## Sc2AuAl3 (R-3m), ISPIN = 1
DFT (r2SCAN) results
average volume per atom: 18 Å3/atom

## Y2Pt5Ga4 (Pnnm)
DFT (r2SCAN) results
ρ: 11.71 g/cm^3
E_compound − E_competing phases: 40 meV atom⁻¹
cohesive energy Ec: 5.35 eV per atom
DOS(EF): 0.31 per eV per atom

## β-Ga2O3 (C2/m), (11-2) surface
DFT (r2SCAN) results
ionization energy: 7.0 eV

## NaCuSnTe2 (Pnma)
r2SCAN+rVV10 results
net magnetic moment μ: 0.0 μ_B/atom

## Re4As6S3 (R3m)
hybrid DFT (HSE06) results
calculated minimum direct band gap: 0.48 eV

## Cr2GeC MAX phase (P63/mmc)
DFT-PBEsol results
ρ: 7.22 g/cm^3
E_compound − E_competing phases: -4 meV atom⁻¹
DOS(EF): 0.75 per eV per atom
observed: density 6.88 g/cm³

## Y3ScO6 (Ibca), (111) surface
DFT (r2SCAN) results
electron affinity Eea calculated with a semilocal XC functional: 1.54 eV
ionisation energy I at the semilocal level: 6.26 eV

## Zr8C7Sb2 (P-3m1)
DFT (r2SCAN) results
ΔHf: -0.9 eV per atom

## BaAl4 (I4/mmm), elements: metals
DFT-PBEsol results
minimum anti-site pair energy: 3.30 eV

## Al2(NH)(NH2)N (P21)
DFT (r2SCAN) results
calculated Eg: 4.0 eV

## YFe24Ni23 (Fmmm)
DFT-PBEsol results
net magnetic moment μ: 1.6 μ_B/atom

## Zr2MoC3 (C2/m)
DFT (r2SCAN) results
average volume per atom: 12 Å3/atom

## BaCuAl (P213), (100) surface
DFT (r2SCAN) results
surface energy: 0.8 J/m2

## K2MgSnSe4 (I-42m)
r2SCAN+rVV10 results
calculated Eg: 2.5 eV

## CaFe2O4-type BaLa2O4
DFT (r2SCAN) results
average volume per atom: 18 Å3/atom

## Nb7V8AsO32 (P1)
r2SCAN+U results
remark: the magnetic order is undecided
largest atomic magnetic moment: 1.53 Bohr magnetons
volume magnetization μ0M: 0.09 T
energy gain of the FM state over the most stable alternative spin configuration: -16.1 meV per magnetic atom

## Be2Sn3Se3S3Cl4 (10-3) (P2/m)
DFT (r2SCAN) results
surface energy: 0.1 J/m2

## hcp iridium (P63/mmc)
DFT (r2SCAN) results
net magnetic moment μ: 0.0 μ_B/atom

## NbMo3O11 (R3m)
DFT (r2SCAN) results
B0: 47 GPa

## LiSnN (P63mc)
r2SCAN+rVV10 results
average volume per atom: 15 Å3/atom

## Sc2CuSi (Pmc21)
DFT (r2SCAN) results
average volume per atom: 18 Å3/atom

## PbCu16Ga16Se16S15 (P2)
r2SCANh results
average volume per atom: 20 Å3/atom

## Sc6S7 (P-3)
r2SCAN+rVV10 results
elastic shear modulus: 43 GPa
Young modulus: 109 GPa

## Y2MgNSe2F (100) (P21/m)
r2SCAN+rVV10 results
surface energy: 0.6 J/m2

## Co6B2As (Immm)
DFT (r2SCAN) results
ρ: 8.60 g/cm^3
E_compound − E_competing phases: 112 meV atom⁻¹
cohesive energy Ec: 4.91 eV per atom
DOS(EF): 0.52 per eV per atom

## PdSbO4 (P21/c)
DFT (r2SCAN) results
largest atomic magnetic moment: 0.60 Bohr magnetons
volume magnetization μ0M: 0.00 T
energy gain of the FM state over the most stable alternative spin configuration: -5 meV per magnetic atom

## Ba4ZnO5 (121) (Imm2)
DFT (r2SCAN) results
surface energy: 0.5 J/m2

## NbSiBi (P4/nmm)
DFT (r2SCAN) results
elastic shear modulus: 86 GPa
Young modulus: 207 GPa

## CsTh5Rh16Ge10As4 (P4/mmm)
DFT (r2SCAN) results
average volume per atom: 19 Å3/atom

## Cu2B2SeS3 (C2)
DFT (r2SCAN) results
hydrogenic donor binding energy: 73.4 meV
effective donor Bohr radius aD: 10.5 Å
static dielectric constant for point-charge screening: 9.3

## zinc tin diphosphide (Pna21)
hybrid DFT (HSE06) results
calculated Eg: 1.7 eV
observed: ZnSnP2 (I-42d): band gap 1.66 eV

## LaLuS3 (Pnma)
r2SCAN+rVV10 results
calculated Eg: 2.6 eV